Calculated properties

| Compound | Functional | Remark | Result |
|---|---|---|---|
| single Cu adatom at a triangular-microfacet step edge (B step) on the (111) face of Pt | transition-state theory on r²SCAN+rVV10 with PBEsol's prefactor | this method missed its lab check on barriers; the slab's magnetism may be an artefact; the prefactor is assumed, and may be tenfold off | rate per path of descending the step by exchange (25 °C) 0.18 s⁻¹; rate per path of descending the step by exchange (100 °C) 78 s⁻¹; rate per path of descending the step by exchange (250 °C) 80000 s⁻¹; rate per path of descending the step by exchange (400 °C) 3.7e+06 s⁻¹ |
| Ir/Mo(110), single adatom at a close-packed step | transition-state theory on PBEsol with r²SCAN+rVV10's prefactor | the same calculation in r2SCAN+rVV10 missed its lab check on barriers; the prefactor is assumed, and may be tenfold off | rate per path of descending the step by exchange (25 °C) 0.0051 s⁻¹; rate per path of descending the step by exchange (100 °C) 3.9 s⁻¹; rate per path of descending the step by exchange (250 °C) 7700 s⁻¹; rate per path of descending the step by exchange (400 °C) 520000 s⁻¹ |
| Rh/Rh(111), single adatom at a B-type step | transition-state theory on r²SCAN+rVV10 with PBEsol's prefactor | this method missed its lab check on barriers; the slab's magnetism may be an artefact; the prefactor is assumed, and may be tenfold off | rate per path of descending the step by exchange (25 °C) 2.2e+08 s⁻¹; rate per path of descending the step by exchange (100 °C) 1.4e+09 s⁻¹; rate per path of descending the step by exchange (250 °C) 1.2e+10 s⁻¹; rate per path of descending the step by exchange (400 °C) 3.7e+10 s⁻¹ |
| single Ag adatom at a triangular-microfacet step edge (B step) on the (111) face of Cu | transition-state theory on r²SCAN+rVV10 | this method missed its lab check on barriers; the prefactor is assumed, and may be tenfold off | rate per path of descending the step by exchange (25 °C) 1.4e+07 s⁻¹; rate per path of descending the step by exchange (100 °C) 1.4e+08 s⁻¹; rate per path of descending the step by exchange (250 °C) 1.9e+09 s⁻¹; rate per path of descending the step by exchange (400 °C) 7.9e+09 s⁻¹ |
| a single Ir adatom at an A step (with a square microfacet), with Cu in every second site of its edge, of Ir(111) | transition-state theory on PBEsol with r²SCAN+rVV10's prefactor | the same calculation in r2SCAN+rVV10 missed its lab check on barriers; the added element's arrangement is assumed; the prefactor is assumed, and may be tenfold off | rate per path of descending the step by exchange (25 °C) 1.6e+06 s⁻¹; rate per path of descending the step by exchange (100 °C) 3e+07 s⁻¹; rate per path of descending the step by exchange (250 °C) 8.1e+08 s⁻¹; rate per path of descending the step by exchange (400 °C) 5e+09 s⁻¹ |
| single Ru adatom at an Al-decorated B step of Ru(0001) (triangular microfacet, Al in every third edge site) | transition-state theory on r²SCAN+rVV10 with PBEsol's prefactor | this method missed its lab check on barriers; the program warned about an electronic state; functionals disagree on its spin; the slab's magnetism may be an artefact; the added element's arrangement is assumed; the prefactor is assumed, and may be tenfold off | rate per path of descending the step by exchange (25 °C) 3e+08 s⁻¹; rate per path of descending the step by exchange (100 °C) 1.9e+09 s⁻¹; rate per path of descending the step by exchange (250 °C) 1.7e+10 s⁻¹; rate per path of descending the step by exchange (400 °C) 5.4e+10 s⁻¹ |
| lone aluminum adatom at an A step on Al(111) whose edge has germanium in every second site | transition-state theory on r²SCAN+rVV10 | this method missed its lab check on barriers; the adatom is metastable, as it's lower once it enters or rearranges the surface; the added element's arrangement is assumed; the prefactor is assumed, and may be tenfold off; only a scale, as the barrier is under 3 kT | rate per path of descending the step by exchange (400 °C) 1.7e+11 s⁻¹ |
| a single Mo adatom at a close-packed step of W(110) | transition-state theory on r²SCAN+rVV10 | this method missed its lab check on barriers; the slab's magnetism may be an artefact; the prefactor is assumed, and may be tenfold off | rate per path of descending the step by exchange (25 °C) 4.6e-12 s⁻¹; rate per path of descending the step by exchange (100 °C) 2.6e-07 s⁻¹; rate per path of descending the step by exchange (250 °C) 0.067 s⁻¹; rate per path of descending the step by exchange (400 °C) 67 s⁻¹ |
| Cu/Ag(100), single adatom at a close-packed step | transition-state theory on PBEsol with r²SCAN+rVV10's prefactor | the same calculation in r2SCAN+rVV10 missed its lab check on barriers; the prefactor is assumed, and may be tenfold off | rate per path of descending the step by exchange (25 °C) 480000 s⁻¹; rate per path of descending the step by exchange (100 °C) 1.2e+07 s⁻¹; rate per path of descending the step by exchange (250 °C) 4.3e+08 s⁻¹; rate per path of descending the step by exchange (400 °C) 3.2e+09 s⁻¹ |
| Au monomer at an A step (square microfacet) on Ni(111) | transition-state theory on r²SCAN+rVV10 with RPBE's prefactor | this method missed its lab check on barriers; the prefactor is assumed, and may be tenfold off | rate per path of descending the step by exchange (25 °C) 500 s⁻¹; rate per path of descending the step by exchange (100 °C) 37000 s⁻¹; rate per path of descending the step by exchange (250 °C) 4.9e+06 s⁻¹; rate per path of descending the step by exchange (400 °C) 7.5e+07 s⁻¹ |
| single Cu adatom at a triangular-microfacet step edge (B step) on the (0001) face of Co | transition-state theory on RPBE | the same calculation in r2SCAN+rVV10 missed its lab check on barriers; a lower route may have been missed; the prefactor is assumed, and may be tenfold off | rate per path of descending the step by exchange (25 °C) 63000 s⁻¹; rate per path of descending the step by exchange (100 °C) 1.9e+06 s⁻¹; rate per path of descending the step by exchange (250 °C) 9.7e+07 s⁻¹; rate per path of descending the step by exchange (400 °C) 8.4e+08 s⁻¹ |
| Re/Re(0001), single adatom at an A-type step | transition-state theory on PBEsol with r²SCAN+rVV10's prefactor | the same calculation in r2SCAN+rVV10 missed its lab check on barriers; the prefactor is assumed, and may be tenfold off | rate per path of descending the step by exchange (25 °C) 0.51 s⁻¹; rate per path of descending the step by exchange (100 °C) 190 s⁻¹; rate per path of descending the step by exchange (250 °C) 150000 s⁻¹; rate per path of descending the step by exchange (400 °C) 6.5e+06 s⁻¹ |
| Pd/Pd(111), single adatom at an A-type step | transition-state theory on r²SCAN+rVV10 with PBEsol's prefactor | this method missed its lab check on barriers; the slab's magnetism may be an artefact; the prefactor is assumed, and may be tenfold off | rate per path of descending the step by exchange (25 °C) 150000 s⁻¹; rate per path of descending the step by exchange (100 °C) 4.1e+06 s⁻¹; rate per path of descending the step by exchange (250 °C) 1.7e+08 s⁻¹; rate per path of descending the step by exchange (400 °C) 1.4e+09 s⁻¹ |